Relaxed structures from a DFT study of a Si vacancy near the interface of SiO2 on relaxed Si0.25Ge0.75(001)

They can include metastable forms and reference structures, such as a clean host or a free molecule. Learned potentials proposed many of the starting structures, and made any amorphous part.

A periodic cell (Ge70H4O72Si65), relaxed in r2SCAN:
211
Lattice="11.2212 0 0 0 11.2212 0 0.0683 0.5976 30.4881" pbc="T T T"
O 10.536 5.61 0.151
O 11.112 0.321 0.343
O 3.56 11.104 0.415
Ge 6.64 1.155 0.476
Ge 1.654 7.439 0.52
O 5.358 9.279 0.452
Si 0.96 1.496 0.746
Si 4.782 4.82 0.679
Si 6.673 6.374 0.727
Si 10.073 10.372 0.84
Si 9.626 4.503 0.92
Si 5.865 8.369 1.725
Si 2.742 0.383 1.784
Ge 5.638 2.932 1.915
Ge 2.899 5.817 1.879
Ge 8.316 0.191 2.029
Ge 0.08 8.657 1.999
Ge 11.059 3.036 2.097
Ge 8.283 5.746 2.349
Ge 4.134 1.614 3.328
Ge 1.433 4.423 3.349
Ge 4.275 7.273 3.307
Ge 7.014 9.838 3.34
Ge 1.557 10.057 3.334
Ge 9.824 7.286 3.45
Ge 9.686 1.614 3.517
Ge 6.965 4.197 3.605
Ge 5.549 0.108 4.716
Ge 11.221 0.157 4.775
Si 2.795 3.02 4.777
Ge 5.532 5.756 4.828
Ge 11.218 5.801 4.807
Si 2.884 8.645 4.771
Si 8.439 8.633 4.856
Si 8.406 2.957 5.006
Ge 6.956 1.519 6.233
Ge 1.394 1.623 6.168
Si 4.128 4.379 6.217
Si 9.817 4.406 6.24
Ge 7.02 7.193 6.183
Ge 1.431 7.251 6.164
Si 4.19 9.999 6.198
Si 9.812 10.005 6.213
Ge 8.416 0.149 7.634
Ge 2.797 0.188 7.594
Ge 5.539 2.989 7.619
Ge 11.206 3.012 7.616
Ge 2.773 5.798 7.615
Ge 8.413 5.795 7.628
Ge 5.593 8.621 7.59
Ge 11.202 8.623 7.617
Ge 9.788 1.617 9.049
Ge 4.175 7.231 9.031
Ge 4.145 1.601 9.09
Ge 1.38 4.394 9.069
Ge 6.989 4.39 9.053
Ge 9.769 7.235 9.076
Ge 1.397 10.016 9.064
Ge 7 9.985 9.067
Si 8.397 3.007 10.438
Si 2.813 8.627 10.448
Si 2.784 3.036 10.483
Ge 5.56 5.823 10.474
Ge 11.144 5.77 10.476
Si 8.372 8.632 10.487
Ge 5.578 11.393 10.494
Ge 11.182 11.423 10.492
Si 4.167 4.412 11.848
Ge 1.395 7.209 11.796
Si 9.73 10.028 11.837
Ge 7.015 1.646 11.863
Ge 1.392 1.655 11.899
Si 9.713 4.373 11.853
Ge 6.954 7.273 11.916
Si 4.184 9.968 11.872
Ge 11.143 8.606 13.133
Ge 2.775 5.788 13.25
Ge 2.876 11.43 13.238
Ge 11.106 3.043 13.299
Ge 5.61 3.1 13.259
Ge 8.321 5.764 13.257
Ge 8.376 11.425 13.303
Ge 5.52 8.646 13.428
Ge 1.355 9.999 14.489
Ge 9.775 7.174 14.574
Ge 4.325 1.637 14.691
Ge 1.346 4.426 14.707
Ge 9.701 1.657 14.781
Ge 6.89 4.51 14.845
Ge 4.059 7.143 14.828
Ge 6.978 10.118 14.854
Si 2.676 2.836 15.943
Si 8.438 8.566 15.983
Si 2.624 8.662 16.03
Ge 11.198 11.358 15.991
Ge 11.222 5.934 16.131
Si 8.364 3.16 16.187
Ge 5.703 0.439 16.43
Ge 5.358 5.755 16.434
Si 1.909 0.926 17.135
Si 10.252 9.531 17.167
Ge 3.666 10.469 17.179
Si 0.791 7.888 17.326
Si 6.968 7.372 17.414
Ge 9.946 4.369 17.524
Si 3.75 3.96 17.675
Si 7.246 2.031 17.956
H 10.956 3.317 18.008
O 7.649 6.279 18.397
O 6.553 8.653 18.38
O 8.489 1.129 18.529
O 2.702 4.92 18.507
H 3.722 10.142 18.674
O 9.954 10.085 18.692
O 1.82 1.165 18.774
O 4 2.712 18.791
O 0.952 7.675 18.969
O 6.687 2.973 19.219
Si 8.839 5.596 19.238
Si 9.102 11.197 19.489
Si 2.862 1.96 19.726
O 9.763 6.805 19.837
Si 6.775 9.214 19.877
Si 2.033 4.672 19.976
O 0.549 5.271 19.986
Si 0.139 6.837 20.089
O 7.812 10.429 20.086
O 1.97 3.126 20.402
O 8.117 4.77 20.445
O 5.348 9.758 20.415
O 10.068 0.673 20.591
Si 6.715 3.951 20.556
O 5.447 4.995 20.697
O 3.484 1.04 20.911
O 7.254 8 20.851
O 2.878 5.431 21.093
O 4.378 7.459 21.18
Si 4.351 5.88 21.533
O 0.507 7.401 21.547
Si 4.642 8.986 21.65
O 6.708 3.105 21.934
O 1.228 11.488 21.894
O 3.323 9.823 22.032
Si 10.836 11.501 21.967
Si 2.824 11.375 22.122
O 10.34 10.004 22.288
Si 7.105 7.97 22.463
O 5.774 8.857 22.838
O 6.937 6.442 22.946
O 10.401 1.284 23.147
Si 0.562 6.984 23.105
O 4.353 5.689 23.152
O 8.419 8.498 23.179
O 11.048 5.567 23.36
Si 6.691 2.895 23.544
Si 9.823 9.152 23.544
O 3.267 0.644 23.602
O 2.074 6.915 23.626
O 7.971 1.994 23.923
O 10.963 8.09 23.949
O 5.406 2.039 23.971
Si 9.53 1.981 24.311
Si 3.33 6.195 24.317
O 6.679 4.299 24.374
Si 7.197 5.837 24.434
O 10.029 3.483 24.473
Si 10.198 5.058 24.637
Si 4.215 1.296 24.749
O 8.779 5.814 24.731
O 9.512 10.073 24.804
O 2.909 4.926 25.212
O 3.997 7.311 25.273
O 6.52 6.836 25.536
O 3.335 2.379 25.556
O 9.744 1.223 25.731
O 4.791 11.474 25.863
O 11.005 5.342 26.003
Si 10.145 10.904 26.005
O 0.543 10.74 26.062
Si 3.313 3.803 26.296
Si 5.228 7.505 26.301
O 5.229 9.069 26.763
O 4.728 4.128 27.01
Si 4.503 10.489 27.132
O 2.884 10.364 27.249
O 9.543 10.3 27.38
Si 1.413 10.987 27.417
O 2.247 3.78 27.49
Si 10.764 5.114 27.578
O 1.363 1.348 27.706
O 5.045 6.654 27.666
O 10.983 3.552 28.007
O 9.257 5.588 27.96
Si 5.272 5.125 28.159
Si 1.206 2.843 28.276
O 6.834 4.736 28.325
O 0.618 6.054 28.355
O 0.64 10.235 28.63
O 4.992 11.063 28.599
Si 10.305 9.745 28.694
O 10.366 8.144 28.844
Si 8.089 5.427 29.064
Si 0.181 7.083 29.536
O 4.531 4.981 29.595
H 7.41 2.326 29.738
O 7.531 6.822 29.733
O 1.533 2.82 29.856
O 9.507 10.355 29.953
Si 5.071 11.298 30.236
O 8.682 4.476 30.257
H 2.722 9.061 30.475

A periodic cell (Ge70H4O72Si65), relaxed in r2SCAN:
211
Lattice="11.2212 0 0 0 11.2212 0 0.0683 0.5976 30.4881" pbc="T T T"
O 10.656 5.481 0.159
O 11.154 0.326 0.341
O 3.582 11.141 0.43
Ge 6.685 1.187 0.499
Ge 1.706 7.423 0.512
O 5.381 9.317 0.452
Si 4.806 4.821 0.726
Si 6.681 6.394 0.737
Si 0.971 1.494 0.843
Si 10.083 10.382 0.773
Si 9.636 4.47 0.917
Si 5.882 8.387 1.713
Si 2.776 0.379 1.818
Ge 5.686 2.942 1.934
Ge 2.924 5.809 1.892
Ge 0.101 8.656 1.936
Ge 8.356 0.183 2.014
Ge 11.038 3.017 2.152
Ge 8.32 5.761 2.326
Ge 4.189 1.607 3.328
Ge 1.463 4.402 3.341
Ge 4.314 7.265 3.294
Ge 7.061 9.827 3.317
Ge 1.588 10.025 3.304
Ge 9.878 7.28 3.413
Ge 9.707 1.567 3.54
Ge 7.029 4.194 3.592
Ge 5.603 0.092 4.687
Si 2.921 8.623 4.74
Ge 0.056 0.127 4.754
Si 2.846 3.006 4.758
Ge 5.59 5.748 4.796
Ge 0.044 5.793 4.777
Si 8.494 8.618 4.819
Si 8.444 2.935 4.996
Ge 1.458 1.592 6.131
Ge 1.487 7.226 6.129
Ge 7.086 7.17 6.14
Si 4.248 9.975 6.144
Ge 7.004 1.49 6.208
Si 4.196 4.363 6.176
Si 9.874 4.377 6.195
Si 9.875 9.975 6.176
Ge 2.873 0.157 7.538
Ge 5.654 8.598 7.525
Ge 0.051 2.986 7.557
Ge 5.603 2.97 7.575
Ge 2.842 5.775 7.558
Ge 8.482 5.764 7.573
Ge 0.046 8.596 7.57
Ge 8.486 11.344 7.582
Ge 4.221 1.568 9.022
Ge 9.866 1.582 8.983
Ge 7.077 4.35 8.996
Ge 1.464 4.354 8.991
Ge 4.246 7.207 8.96
Ge 9.858 7.18 9.007
Ge 7.08 9.938 8.993
Ge 1.488 9.977 8.996
Si 2.849 2.993 10.399
Si 8.513 2.985 10.38
Ge 0.045 5.741 10.4
Ge 5.626 5.785 10.374
Si 2.885 8.584 10.388
Si 8.455 8.562 10.391
Ge 0.057 11.383 10.397
Ge 5.673 11.364 10.398
Si 4.217 4.39 11.73
Si 9.86 9.933 11.692
Ge 1.466 1.617 11.816
Ge 7.124 1.599 11.755
Si 9.883 4.339 11.781
Ge 1.498 7.147 11.775
Ge 7.042 7.187 11.807
Si 4.275 9.944 11.753
Ge 5.668 3.079 13.065
Ge 8.482 5.721 13.131
Ge 11.217 8.535 13.086
Ge 8.552 11.339 13.1
Ge 2.932 11.371 13.11
Ge 2.868 5.713 13.242
Ge 0.065 3.052 13.281
Ge 5.592 8.584 13.259
Ge 1.46 9.922 14.405
Ge 4.356 1.638 14.467
Ge 7.131 10.006 14.549
Ge 9.865 1.549 14.598
Ge 7.063 4.388 14.608
Ge 9.845 7.111 14.571
Ge 4.181 7.131 14.743
Ge 1.512 4.38 14.839
Ge 5.968 0.46 15.874
Si 8.224 2.723 15.907
Si 8.518 8.613 15.907
Ge 0.209 11.387 15.896
Si 2.687 8.603 15.982
Si 3.051 2.875 16.077
Ge 5.758 5.834 16.155
Ge 11.168 5.818 16.202
Ge 3.986 10.425 16.883
Si 2.21 0.848 17.065
Si 10.157 9.808 17.108
Si 4.746 4.017 17.397
Ge 9.719 4.017 17.385
Si 7.161 7.418 17.45
Si 0.709 7.96 17.361
H 10.775 3.013 17.891
O 9.377 10.735 18.251
O 8.033 6.482 18.442
H 4.172 10.065 18.352
O 6.438 8.501 18.469
O 3.937 4.862 18.593
O 2.119 0.679 18.726
Si 6.03 2.285 18.79
O 7.502 1.474 18.876
O 4.721 1.311 19.026
O 0.951 7.73 18.988
Si 8.932 5.366 19.187
O 1.37 5.183 19.313
Si 8.532 11.504 19.407
Si 3.219 1.429 19.66
O 2.616 2.913 19.675
Si 2.784 4.489 19.666
O 10.2 6.142 19.829
Si 0.554 6.453 19.907
Si 6.533 9.149 19.955
O 5.997 3.205 20.123
O 7.534 10.408 20.051
O 8.095 4.759 20.439
O 9.674 0.81 20.482
O 5.057 9.622 20.472
O 7.079 8.055 21.036
Si 6.684 4.298 21.069
O 3.28 0.918 21.174
O 3.152 4.94 21.164
O 5.663 5.542 21.201
O 3.842 7.471 21.319
O 0.92 6.728 21.449
Si 4.283 8.97 21.748
Si 4.219 5.966 21.773
Si 10.445 11.573 21.863
O 10.037 10.022 22.033
O 0.87 11.6 22.03
O 2.979 9.813 22.211
Si 2.471 11.368 22.329
O 6.92 3.56 22.476
Si 6.875 8.093 22.648
O 5.425 8.808 22.925
Si 0.47 6.707 22.992
O 9.819 1.249 23.052
O 6.929 6.598 23.247
O 10.52 7.776 23.221
O 8.065 8.913 23.348
Si 9.661 9.115 23.306
O 11.011 5.306 23.43
O 4.131 5.863 23.38
O 2.997 0.689 23.773
O 1.778 6.99 23.912
O 5.126 2.271 24.044
Si 6.517 3.09 23.963
Si 9.244 1.885 24.421
O 7.639 2.031 24.434
O 9.859 3.345 24.606
Si 3.116 6.341 24.552
Si 10.121 4.914 24.723
Si 7.156 5.952 24.714
O 10.043 9.823 24.675
Si 4.006 1.401 24.837
O 6.481 4.473 24.833
O 8.753 5.768 24.88
O 2.753 5.041 25.422
O 3.877 7.43 25.473
O 9.641 0.971 25.69
O 3.136 2.454 25.697
O 6.504 7.011 25.77
Si 10.281 10.738 25.945
O 4.689 11.584 25.905
O 10.989 5.186 26.05
O 0.662 10.851 26.148
Si 3.199 3.88 26.436
Si 5.148 7.613 26.466
O 5.204 9.182 26.885
O 4.651 4.177 27.082
Si 4.5 10.616 27.212
O 9.629 10.049 27.262
O 2.906 10.458 27.445
Si 10.746 5.105 27.634
Si 1.424 11.048 27.561
O 2.196 3.844 27.676
O 4.949 6.716 27.804
O 1.319 1.385 27.929
O 9.243 5.618 27.975
O 10.942 3.582 28.195
Si 5.227 5.168 28.217
O 6.801 4.799 28.323
O 0.608 6.116 28.305
Si 1.176 2.893 28.456
O 5.068 11.213 28.634
Si 10.296 9.687 28.689
O 0.627 10.184 28.676
O 10.327 8.117 29.019
Si 8.069 5.459 29.07
Si 0.215 7.054 29.57
H 7.443 2.337 29.746
O 4.53 4.954 29.662
O 7.533 6.857 29.742
O 9.483 10.445 29.861
O 1.561 2.908 30.017
O 8.659 4.497 30.257
Si 5.111 11.361 30.275
H 2.772 9.038 30.453

A periodic cell (Ge70H4O72Si65, charge -1, net moment 1 μB), relaxed in r2SCAN:
211
Lattice="11.2212 0 0 0 11.2212 0 0.0683 0.5976 30.4881" pbc="T T T"
O 10.623 5.521 0.111
O 11.148 0.323 0.337
O 5.39 9.303 0.431
O 3.588 11.129 0.418
Ge 6.686 1.179 0.489
Ge 1.693 7.423 0.486
Si 4.811 4.815 0.703
Si 6.692 6.383 0.715
Si 0.98 1.489 0.812
Si 10.093 10.377 0.808
Si 9.653 4.482 0.9
Si 5.894 8.381 1.699
Si 2.779 0.38 1.804
Ge 5.687 2.941 1.926
Ge 2.927 5.815 1.87
Ge 8.357 0.192 2.022
Ge 0.113 8.652 1.95
Ge 11.065 3.031 2.122
Ge 8.327 5.76 2.312
Ge 4.185 1.61 3.322
Ge 1.471 4.415 3.335
Ge 4.317 7.275 3.278
Ge 7.054 9.83 3.314
Ge 1.596 10.036 3.305
Ge 9.875 7.283 3.416
Ge 9.719 1.595 3.523
Ge 7.03 4.204 3.585
Ge 0.054 0.144 4.747
Ge 5.601 0.101 4.691
Si 2.929 8.636 4.74
Si 2.846 3.017 4.757
Ge 0.045 5.801 4.779
Ge 5.59 5.761 4.789
Si 8.49 8.627 4.819
Si 8.452 2.953 4.989
Ge 1.45 1.61 6.135
Ge 1.487 7.243 6.127
Ge 7.079 7.186 6.147
Ge 7.007 1.51 6.196
Si 4.196 4.38 6.173
Si 9.874 4.397 6.205
Si 4.24 9.989 6.157
Si 9.868 9.994 6.171
Ge 5.647 8.613 7.544
Ge 2.859 0.179 7.553
Ge 0.046 3.003 7.574
Ge 5.609 2.99 7.569
Ge 2.84 5.791 7.562
Ge 8.478 5.785 7.586
Ge 0.041 8.617 7.568
Ge 8.478 11.366 7.582
Ge 4.216 1.607 9.019
Ge 9.849 1.602 8.999
Ge 1.46 4.381 9.006
Ge 7.07 4.37 9.012
Ge 4.238 7.213 8.982
Ge 9.848 7.218 9.018
Ge 1.462 10 9.013
Ge 7.064 9.978 9.001
Si 2.866 3.03 10.412
Si 8.496 3.001 10.405
Ge 0.024 5.764 10.409
Ge 5.625 5.792 10.408
Si 2.871 8.605 10.393
Si 8.438 8.611 10.398
Ge 0.03 11.412 10.428
Ge 5.651 11.405 10.407
Si 9.806 9.986 11.741
Ge 7.077 1.643 11.795
Ge 1.477 1.651 11.808
Si 4.23 4.398 11.8
Si 9.86 4.369 11.8
Ge 1.482 7.171 11.774
Ge 7.035 7.236 11.81
Si 4.255 9.977 11.754
Ge 8.421 5.739 13.145
Ge 11.188 8.56 13.072
Ge 2.921 11.403 13.129
Ge 5.68 3.101 13.204
Ge 8.467 11.395 13.17
Ge 0.087 3.076 13.262
Ge 2.894 5.785 13.255
Ge 5.57 8.618 13.251
Ge 1.417 9.957 14.39
Ge 9.824 7.131 14.537
Ge 4.337 1.603 14.567
Ge 9.845 1.634 14.573
Ge 7.062 10.011 14.627
Ge 6.985 4.561 14.73
Ge 1.541 4.42 14.811
Ge 4.225 7.178 14.772
Ge 0.055 11.353 15.845
Si 8.451 3.054 15.907
Si 2.647 8.61 15.948
Si 8.464 8.554 15.907
Si 2.918 2.806 16.094
Ge 11.243 5.896 16.142
Ge 5.714 11.448 16.09
Ge 5.461 5.76 16.372
Si 10.202 9.633 17.039
Si 1.931 0.856 17.081
Ge 3.703 10.415 17.062
Si 7.061 1.852 17.349
Si 0.739 7.955 17.276
Ge 9.921 4.211 17.4
Si 7.032 7.375 17.388
O 6.005 3.017 17.885
H 10.959 3.186 17.892
Si 4.364 3.261 17.931
O 7.932 6.451 18.39
O 6.439 8.546 18.428
O 8.052 1.249 18.536
H 3.887 10.108 18.547
O 9.683 10.278 18.469
O 1.632 0.839 18.735
O 4.015 1.929 18.88
O 3.719 4.464 18.873
O 0.854 7.828 18.936
Si 8.896 5.428 19.162
O 1.241 5.339 19.439
Si 8.802 11.284 19.367
Si 2.681 1.586 19.72
Si 2.479 4.441 19.925
O 10.058 6.303 19.903
Si 0.416 6.638 19.939
Si 6.594 9.155 19.914
O 7.598 10.415 20.023
O 1.934 2.95 20.167
O 8.044 4.666 20.328
O 9.829 0.697 20.483
O 5.132 9.626 20.479
Si 6.602 4.126 20.871
O 3.157 0.813 21.047
O 7.135 8.025 20.972
O 5.567 5.371 21.098
O 3.906 7.428 21.256
O 2.975 4.986 21.358
O 0.781 7.025 21.463
Si 4.355 8.916 21.714
Si 4.212 5.922 21.767
Si 10.5 11.479 21.9
O 10.004 9.956 22.103
O 0.901 11.438 22.11
O 3.061 9.743 22.218
O 6.853 3.376 22.299
Si 2.51 11.276 22.308
Si 6.915 7.991 22.575
O 5.482 8.716 22.895
Si 0.494 6.826 23.031
O 9.909 1.222 23.052
O 6.948 6.472 23.111
O 11.003 5.413 23.372
O 4.252 5.896 23.387
O 8.086 8.738 23.366
Si 9.637 9.122 23.423
O 10.673 7.919 23.57
O 3.056 0.639 23.729
Si 6.553 2.997 23.835
O 1.875 6.965 23.854
O 5.168 2.187 23.999
O 7.692 1.969 24.338
Si 9.303 1.916 24.371
O 9.838 3.415 24.442
Si 3.18 6.31 24.527
Si 7.154 5.892 24.608
O 6.545 4.386 24.696
Si 10.121 4.967 24.653
O 9.763 10.002 24.738
Si 4.051 1.345 24.805
O 8.75 5.803 24.849
O 2.799 4.983 25.352
O 3.858 7.397 25.509
O 9.752 1.146 25.725
O 3.192 2.408 25.665
O 6.469 6.944 25.653
O 4.723 11.533 25.882
O 10.985 5.171 25.999
Si 10.237 10.851 25.982
O 0.632 10.789 26.116
Si 3.241 3.842 26.39
Si 5.174 7.574 26.434
O 5.237 9.143 26.862
O 4.684 4.165 27.046
Si 4.512 10.57 27.187
O 9.595 10.205 27.323
O 2.91 10.412 27.38
Si 1.432 11.017 27.51
O 2.226 3.816 27.623
Si 10.754 5.086 27.586
O 1.343 1.365 27.841
O 5.03 6.692 27.787
O 9.252 5.586 27.947
O 10.967 3.56 28.132
Si 5.259 5.138 28.2
O 6.826 4.745 28.321
O 0.609 6.097 28.27
Si 1.197 2.865 28.395
O 5.052 11.177 28.615
Si 10.303 9.721 28.693
O 0.64 10.203 28.666
O 10.344 8.129 28.913
Si 8.089 5.427 29.056
Si 0.208 7.064 29.515
O 4.541 4.939 29.636
H 7.444 2.327 29.734
O 7.547 6.828 29.718
O 9.497 10.402 29.912
O 1.568 2.863 29.959
O 8.685 4.476 30.245
Si 5.113 11.346 30.258
H 2.76 9.04 30.43

A periodic cell (Ge70H4O72Si65, charge -2), relaxed in r2SCAN:
211
Lattice="11.2212 0 0 0 11.2212 0 0.0683 0.5976 30.4881" pbc="T T T"
O 10.584 5.552 0.117
O 11.14 0.323 0.327
O 5.39 9.311 0.412
O 3.581 11.13 0.417
Ge 6.681 1.193 0.497
Ge 1.684 7.427 0.496
Si 4.803 4.828 0.706
Si 6.687 6.392 0.716
Si 0.975 1.483 0.813
Si 10.085 10.377 0.801
Si 9.636 4.489 0.904
Si 5.882 8.389 1.689
Si 2.769 0.374 1.807
Ge 5.67 2.948 1.928
Ge 2.917 5.816 1.874
Ge 8.349 0.191 2.017
Ge 0.097 8.654 1.951
Ge 11.055 3.033 2.109
Ge 8.308 5.758 2.32
Ge 4.17 1.608 3.318
Ge 1.454 4.413 3.33
Ge 4.307 7.28 3.273
Ge 7.04 9.829 3.305
Ge 1.582 10.034 3.307
Ge 9.859 7.281 3.415
Ge 9.71 1.596 3.517
Ge 7.01 4.204 3.591
Ge 0.037 0.142 4.747
Ge 5.585 0.096 4.683
Si 2.824 3.01 4.747
Si 2.912 8.629 4.738
Ge 0.027 5.795 4.774
Ge 5.568 5.76 4.79
Si 8.47 8.622 4.813
Si 8.434 2.945 4.985
Ge 1.433 1.606 6.134
Ge 1.468 7.234 6.122
Ge 7.062 7.182 6.145
Ge 6.987 1.499 6.19
Si 4.166 4.372 6.161
Si 9.855 4.389 6.2
Si 4.224 9.984 6.151
Si 9.847 9.987 6.163
Ge 2.841 0.169 7.548
Ge 5.625 8.605 7.54
Ge 0.023 2.996 7.571
Ge 5.575 2.975 7.551
Ge 2.813 5.776 7.558
Ge 8.456 5.773 7.581
Ge 0.017 8.606 7.558
Ge 8.455 11.353 7.577
Ge 4.193 1.597 9.019
Ge 9.826 1.59 8.989
Ge 1.433 4.371 9.011
Ge 7.031 4.351 8.985
Ge 4.212 7.2 8.97
Ge 9.829 7.204 9.012
Ge 1.44 9.985 9
Ge 7.042 9.966 9
Si 2.835 3.014 10.415
Si 8.451 2.986 10.375
Ge 5.591 5.767 10.386
Ge 11.217 5.754 10.417
Si 2.843 8.588 10.383
Si 8.415 8.59 10.391
Ge 5.625 11.389 10.408
Ge 11.234 11.396 10.411
Si 4.217 9.96 11.746
Si 9.794 9.968 11.723
Ge 1.443 1.628 11.809
Ge 7.055 1.632 11.789
Si 9.799 4.348 11.769
Si 4.199 4.388 11.795
Ge 1.467 7.159 11.783
Ge 7.002 7.203 11.785
Ge 8.377 5.71 13.136
Ge 11.172 8.557 13.076
Ge 2.915 11.406 13.137
Ge 8.458 11.374 13.148
Ge 5.642 3.078 13.192
Ge 11.24 3.063 13.218
Ge 5.528 8.569 13.214
Ge 2.853 5.753 13.272
Ge 1.396 9.964 14.403
Ge 9.79 7.111 14.514
Ge 9.827 1.601 14.576
Ge 4.266 1.66 14.599
Ge 7.048 9.951 14.551
Ge 6.927 4.546 14.73
Ge 1.497 4.319 14.772
Ge 4.216 7.148 14.788
Si 8.384 3.013 15.887
Si 2.628 8.593 15.949
Si 8.466 8.562 15.887
Ge 0.089 11.386 15.899
Ge 5.7 11.388 15.967
Ge 11.22 5.843 16.078
Si 2.998 2.985 16.161
Ge 5.436 5.74 16.422
Si 2.036 0.995 16.99
Si 10.221 9.616 17.012
Ge 3.699 10.434 17.004
Si 0.701 7.895 17.236
Si 7.051 1.68 17.283
Ge 9.874 4.175 17.347
Si 7.056 7.382 17.38
O 5.856 2.632 17.908
H 10.908 3.158 17.864
O 8.097 1.106 18.442
O 8.007 6.513 18.407
O 6.459 8.547 18.441
H 3.927 10.17 18.498
O 9.728 10.159 18.504
O 1.842 0.947 18.671
O 0.741 7.744 18.904
Si 4.736 2.892 19.054
O 3.878 4.326 19.08
Si 8.862 5.36 19.128
O 1.354 5.318 19.439
Si 8.85 11.207 19.35
Si 2.858 1.657 19.706
Si 0.409 6.543 19.927
Si 6.619 9.137 19.927
Si 2.544 4.414 20.018
O 10.08 6.08 19.961
O 7.647 10.379 20.068
O 7.903 4.575 20.2
O 1.993 2.927 20.293
O 9.869 0.684 20.447
O 5.711 2.974 20.377
O 5.162 9.627 20.498
O 3.257 0.768 21.006
Si 6.586 4.153 21.033
O 7.134 7.996 20.991
O 5.601 5.43 21.215
O 3.909 7.453 21.311
O 0.778 6.993 21.442
O 2.981 5.017 21.457
Si 4.38 8.941 21.743
Si 4.223 5.957 21.84
Si 10.552 11.512 21.872
O 10.094 9.981 22.097
O 0.955 11.51 22.098
O 3.092 9.771 22.262
Si 2.566 11.317 22.287
O 7.048 3.55 22.462
Si 6.939 8.01 22.596
O 5.51 8.738 22.924
O 9.917 1.246 23.02
Si 0.524 6.839 23.017
O 6.995 6.512 23.186
O 8.121 8.799 23.331
O 11.064 5.425 23.408
Si 9.678 9.147 23.398
O 4.282 5.942 23.461
O 10.68 7.917 23.545
O 3.119 0.717 23.696
O 1.902 7.032 23.845
Si 6.637 3.067 23.938
O 5.237 2.266 24.028
Si 9.355 1.933 24.364
O 7.742 1.989 24.421
O 9.871 3.438 24.43
Si 3.185 6.378 24.564
Si 10.165 4.984 24.674
Si 7.207 5.939 24.681
O 9.805 10.012 24.726
Si 4.089 1.418 24.792
O 6.603 4.434 24.836
O 8.809 5.842 24.891
O 2.762 5.068 25.397
O 3.878 7.46 25.546
O 3.208 2.484 25.628
O 9.854 1.162 25.7
O 6.515 7.005 25.71
O 4.727 11.599 25.89
O 11.019 5.152 26.03
Si 10.293 10.856 25.964
O 0.685 10.759 26.11
Si 3.23 3.898 26.392
Si 5.202 7.63 26.463
O 5.28 9.204 26.872
O 4.671 4.23 27.044
Si 4.539 10.623 27.19
O 9.631 10.231 27.307
O 2.944 10.426 27.398
Si 1.46 11.015 27.512
O 2.224 3.819 27.629
Si 10.762 5.075 27.612
O 1.352 1.367 27.819
O 5.042 6.747 27.815
O 9.257 5.582 27.953
O 10.968 3.548 28.159
Si 5.256 5.183 28.206
O 6.819 4.772 28.319
O 0.614 6.083 28.302
Si 1.204 2.857 28.399
O 5.072 11.233 28.617
Si 10.323 9.732 28.681
O 0.661 10.211 28.669
O 10.359 8.138 28.882
Si 8.087 5.438 29.06
Si 0.202 7.073 29.525
O 4.531 4.964 29.634
H 7.426 2.334 29.731
O 7.552 6.841 29.721
O 9.503 10.402 29.895
O 1.588 2.841 29.958
O 8.674 4.479 30.245
Si 5.114 11.366 30.266
H 2.75 9.04 30.428
